CdPb₂ZnO₄ [Imm2] (P = 5 GPa) was studied in DFT-PBEsol, where its electron effective mass m* equals 0.56 m_e.
Na3AlF6 [I4/mmm] (at 10 GPa) was studied in DFT-PBEsol, where its electron effective mass m* equals 0.59 m_e.